Computed values

When the Pb_Ni defect (site 1 of 2) in MnNi2TiO6 (space group R3, no. 146) (1 in 8) is calculated with PBEsol, the substitutional energy is 1.53 eV.
We ran PBEsol on the S_N defect (next to 3 Mo and 3 Nb) in Nb2MoN3 (space group P-6m2, no. 187) (1 in 12) and found that its substitutional energy is 2.03 eV.
We ran PET-OMat-S+D3(BJ) (machine-learned potential) on the Br_Se defect (next to 3 Mo) in WMo2S3Se3 (space group Cm, no. 8) (1 in 9) and found that its substitutional energy is 0.51 eV.
We ran PBEsol on the Se_Br defect in LiCrPBr (space group P3m1, no. 156) (1 in 9) and found that its substitutional energy is 0.46 eV.
We ran RPBE on the Sn_Ga defect in GaBP2 (space group P-4m2, no. 115) (1 in 8) (remark: doubtful: it includes the strain energy of another functional's geometry) and found that its substitutional energy is 2.02 eV.
We ran PET-OMAD-S (machine-learned potential) on the Sn_Al defect (site 1 of 4) in Ti3Al5 (space group Pmmm, no. 47) (1 in 20) and found that its substitutional energy is 0.13 eV.
When the C_N defect in B1 ZrN (1 in 16) is calculated with r2SCAN (remark: doubtful), the substitutional energy is 1.41 eV.
When I substituting for Se (site 2 of 5) in Hf3ZrSe5Te3 (space group Pm) (1 in 10) is calculated with PBE (remark: doubtful: it includes the strain energy of another functional's geometry), the substitutional energy is 0.45 eV.
When the In_Mo defect in TiMoN2 (space group P63/mmc, no. 194) (1 in 8) is calculated with r2SCAN+SOC (remark: doubtful: it includes the strain energy of another functional's geometry), the substitutional energy is 3.72 eV.
We ran r2SCAN+D3(BJ) on the F_O defect (next to 1 Cd and 3 Sn) in CdSn2O3 (space group C2/m, no. 12) (1 in 18) and found that its substitutional energy is 0.11 eV.
When the Nb_Mo defect in molybdenite (MoS2) (space group P63/mmc, no. 194) (under +1.5% of biaxial strain in the (0001) plane, 1 in 8) is calculated with r2SCAN (remark: doubtful: it includes the strain energy of another functional's geometry), the substitutional energy is -0.42 eV.
When the Br_Se defect in BaCu2Se2 (space group I4/mmm, no. 139) (1 in 10) is calculated with PBE+D3(BJ) (remark: doubtful: it includes the strain energy of another functional's geometry), the substitutional energy is 0.70 eV.
We ran MACE-MPA-0 (machine-learned potential) on the Pb_Al defect in Ga3AlO6 (space group R3, no. 146) (1 in 4) and found that its substitutional energy is 6.98 eV.
We ran PBE+D3(BJ) on the I_Se defect (site 3 of 3) in Ta2SSe3 (space group P3m1, no. 156) (1 in 12) and found that its substitutional energy is -0.05 eV.
We ran PBE on the Cl_S defect (site 4 of 4) in HfTiS4 (space group Pc, no. 7) (1 in 16) (remark: doubtful: the cell isn't fully relaxed) and found that its substitutional energy is -0.38 eV.
When the P_Sb defect in cuprostibite (Cu2Sb) (1 in 8) is calculated with MACE-MPA-0 (machine-learned potential), the substitutional energy is 0.30 eV.